DFT results

LaRhAl₂, (001)-cut slab, about 11 Å thick (on the ordered crystal's own axes) by DFT (r2SCAN) -> density of states N(E) averaged over approximately EF ± 0.2 eV 0.616 states/eV per atom
La₄PdPSe₂ in P2/m by DFT (r2SCAN) -> density of states N(E) averaged over approximately EF ± 0.4 eV 0.675 states/eV per atom, Hill shear modulus 27.89 GPa, Young's modulus (Voigt–Reuss–Hill average) 73.73 GPa, Hill-averaged Poisson ratio 0.322, longitudinal sound velocity vl (polycrystalline) 4.128 km/s, transverse sound velocity vt of the polycrystalline aggregate 2.116 km/s
Nb2Ti3C5 in R-3m, neutral Ti vacancy (site 1 of 2), 40-atom cell by r2SCAN+SOC (remark: doubtful: the cell's symmetry or starting geometry may have kept it from a lower structure) -> density of states N(E) averaged over approximately EF ± 0.4 eV 0.260 states/eV per atom
Ba₅SrO₆ in C2/m by hybrid DFT (HSE06) -> directionally averaged hole effective mass (harmonic mean) 0.980 mₑ
GaSn₂Sb in I4̄2d, (110)-oriented surface, 4.5 Å film by HSEsol -> density of states N(E) averaged over approximately EF ± 0.2 eV 0.320 states/eV per atom
V₄ZnAlC₂ in P6̄m2, (112̄0)-oriented surface, 7.2 Å film by BEEF-vdW -> density of states N(E) averaged over approximately EF ± 0.2 eV 0.856 states/eV per atom
Sr2IrNiO6 in I4/m by vdW-DF2 -> magnetization M 0.49 Bohr magnetons per atom
PdPtGe in P4/nmm by r2SCAN+SOC -> atomic volume 15.9 Å³/atom
Cd3Zn3S4Se2 in C2 by DFT-LDA -> directionally averaged hole effective mass (harmonic mean) 0.227 mₑ
Ag₂HgSnS₂Se₂ in Fmm2 by DFT (PBEsol) -> computed occupied-unoccupied gap 0.000 eV
Z-phase NbCrN, (110)-oriented surface, 8.5 Å film by DFT (r2SCAN) -> surface energy per unit area 2.23 J/m2
HfGeO₄ in Cmmm, (010)-oriented surface, 13.3 Å film by DFT (r2SCAN) -> computed minimum direct band gap 1.970 eV
Pt2PdSn6 in P-3m1 by DFT (PBEsol) -> enthalpy of formation -0.47 eV/atom
Sr₂N₂Cl in C2/c, (010)-oriented surface, 4.1 Å film by PET-OMat-S (machine-learned potential) -> surface energy per unit area 0.60 J/m2
SrIn₈ in I4/mmm, neutral antisite Sr on the In sublattice (Sr(In)) (next to 11 In and 1 Sr), 27-atom cell, In-rich by hybrid DFT (HSE06) (remark: doubtful: it includes the strain energy of another functional's geometry) -> formation energy 0.65 eV
Ba₄CaZn in P4/mmm by AM05 -> enthalpy of formation 0.09 eV/atom
NaLiBe2P2 in P-3m1, (11-20) surface, 7.3 Å film by DFT (r2SCAN) -> surface energy per unit area 0.81 J/m2
thortveitite-type In₂Si₂O₇, Ga atom occupying an In lattice site (Ga(In)), 1 in 8 by HISS -> computed maximum gap around the Fermi energy 6.000 eV, computed occupied-unoccupied gap 6.000 eV
ordered W₀.₇₅Mo₀.₂₅Se₁.₂₅Te₀.₇₅ in P1, neutral W vacancy (V(W)) (next to 3 Se and 3 Te), 24-atom cell by r2SCAN+rVV10 -> computed occupied-unoccupied gap 0.165 eV
Sc₄P₂SbAsO₁₆ in Immm by SevenNet-0 (machine-learned potential) -> atomic volume 10.6 Å³/atom
ordered Mg₀.₂Cd₀.₂Hg₀.₆O in Cm by DFT (PBEsol) -> density of states N(E) averaged over approximately EF ± 0.4 eV 0.139 states/eV per atom
Gd2Te3 in Pnma, (100) surface, 11.9 Å film by HISS -> magnetization M 2.80 Bohr magnetons per atom
CuAuInAlTe₄ in I4̄ by PET-OMat-S (machine-learned potential) -> enthalpy of formation -0.29 eV/atom
Sr4Pt3Ga in Pmm2, neutral Sr vacancy (next to 6 Pt), 32-atom cell, from the pure elements by r2SCAN+SOC (remark: doubtful: it includes the strain energy of another functional's geometry) -> formation energy 3.16 eV
Au₄In in I4/m, (100)-oriented surface, 13.2 Å film by TM (remark: doubtful: it includes the strain energy of another functional's geometry) -> surface energy per unit area 1.39 J/m2
Pd₂AgSe₄ in I4₁/amd, Au atom occupying an Ag lattice site (Au(Ag)), 1 in 4 by rev-vdW-DF2 -> density of states N(E) averaged over approximately EF ± 0.4 eV 0.464 states/eV per atom
Ru₂Co in P6̄m2, (112̄0)-oriented surface, 6.6 Å film by DFT (PBEsol) -> density of states N(E) averaged over approximately EF ± 0.2 eV 1.470 states/eV per atom, spin polarization near EF -14.10 %, largest local spin magnetic moment μ_spin 1.651 μ_B
Zr₂WTi₂C₅ in R3̄m, P atom occupying a C lattice site (P(C)) (next to 6 Ti), 1 in 20 by DFT (r2SCAN) -> unit cell dimension a 3.196 Å, unit-cell edge length c 39.09 Å, average bond length at the dopant site (6 nearest neighbors) 2.346 Å, per-atom volume change ΔV/V0 2.162 %
Sc₂Se in P6₃/mmc, (101̄1)-oriented surface, 8.9 Å film by DFT-LDA -> E_vac − EF 3.61 eV
Mg3IrZn8 in Cm, neutral C interstitial, 36-atom cell, from the pure elements by hybrid DFT (HSE06) (remark: doubtful: it includes the strain energy of another functional's geometry) -> formation energy 3.42 eV
Ag₆Al₅ in Cm, Pb atom occupying an Al lattice site (Pb(Al)) (next to 4 Ag and 8 Al), 1 in 15 by r2SCAN+SOC -> density of states N(E) averaged over approximately EF ± 0.4 eV 0.306 states/eV per atom
Mn₂GeO₄ in Pbam by r2SCAN+rVV10 (remark: not the ground state) -> magnetization M 1.43 Bohr magnetons per atom